Simulation summary

According to r2SCAN on r2SCAN+rVV10 geometries, a slab model of the monoclinic HfO2 (001) surface (P21/c, free-standing, 6 cation layers) (2×1 cell, bare, doped with 2 Gd for Hf and 1 O vacancy per 53 Å² cell, dopants in the second cation layer) (remark: not checked against measurements; includes a move of the O vacancy to the surface) has an E_sol vs. Gd2O3 (bixbyite, consumed) and HfO2 (monoclinic, released) of 0.412 eV per Gd and a change in E_vac(dopant side) − E_vac(far side) due to doping of -1.11 eV.
According to r2SCAN on r2SCAN+rVV10 geometries, a freestanding ZrO2 membrane with (101) faces and 6 cation layers, derived from the tetragonal P42/nmc polymorph (indexed with a = 3.6 Å, b = 3.6 Å, c = 5.2 Å, no adsorbates, Gd-doped in the first cation layer, 2 Gd on Zr sites and 1 O vacancy per 45 Å² cell) (remark: not checked against measurements) has an E_sol vs. Gd2O3 (bixbyite, consumed) and ZrO2 (monoclinic, released) of -0.732 eV per Gd and a change in E_vac(dopant side) − E_vac(far side) due to doping of -0.13 eV.